First-principles data

Formula, Case, Method, Remark, Result
pristine (110) facet of W, "ordered monolayer of the sulfonic acid C10H5F17O3S (R-SO3H → RSO3* + ½ H2, R = 1H,1H,2H,2H-perfluorodecyl), 1-molecule cell, 2.83 molecules/nm²", BEEF-vdW on rev-vdW-DF2 geometries, not checked against measurements, "average reaction energy per adsorbate (uncoated surface and gas as reference, negative = favourable) -2.85 eV; Φ_bare 5.07 eV"
bare anatase TiO2(101), "ordered monolayer of the thiol C18H38S (R-SH → RS* + H*, R = octadecyl, H* on a surface anion), 2.58 molecules per nm², 1 per cell", BEEF-vdW on rev-vdW-DF2 geometries, "not checked against measurements; protons moved, so the layer isn't quite the equation's product", "average reaction energy per adsorbate (uncoated surface and gas as reference, negative = favourable) -1.76 eV"
pristine α-Al2O3(0001), "ordered monolayer of the phosphonic acid C6H7O3P (R-PO(OH)2 → RPO3H* + H*, R = phenyl, H* on a surface anion), 2-molecule cell, 5.11 molecules/nm²", r2SCAN+rVV10 on rev-vdW-DF2 geometries, "not checked against measurements; protons moved, so the layer isn't quite the equation's product; includes a rearrangement of the surface", "average reaction energy per adsorbate (uncoated surface and gas as reference, negative = favourable) -4.04 eV"
bare Cu(111), "ordered monolayer of the alkyne C10H18 (R-C≡CH → RCC* + ½ H2, R = octyl), 5.21 molecules per nm², 2 per cell", r2SCAN+rVV10 on rev-vdW-DF2 geometries, not checked against measurements, "average reaction energy per adsorbate (uncoated surface and gas as reference, negative = favourable) -1.56 eV; Φ_bare 4.95 eV"
bare (-111) surface of the monoclinic polymorph of HfO2, "ordered monolayer of the phosphonic acid C4H11O3P (R-PO(OH)2 → RPO3H* + H*, R = butyl, H* on a surface anion), 1-molecule cell, 2.29 molecules/nm²", r2SCAN+rVV10 on rev-vdW-DF2 geometries, "not checked against measurements; protons moved, so the layer isn't quite the equation's product", "average reaction energy per adsorbate (uncoated surface and gas as reference, negative = favourable) -4.29 eV"
pristine (110) facet of Mo, "ordered monolayer of the alcohol C12H26O (R-OH → RO* + ½ H2, R = dodecyl), 1-molecule cell, 4.77 molecules/nm²", optB88-vdW on rev-vdW-DF2 geometries, not checked against measurements, "average reaction energy per adsorbate (uncoated surface and gas as reference, negative = favourable) -2.99 eV"
pristine (0001) facet of Ru, "ordered monolayer of the thiol C8H18S (R-SH → RS* + ½ H2, R = octyl), 1-molecule cell, 5.29 molecules/nm²", r2SCAN+rVV10 on rev-vdW-DF2 geometries, not checked against measurements, "average reaction energy per adsorbate (uncoated surface and gas as reference, negative = favourable) -2.87 eV; Φ_bare 5.17 eV"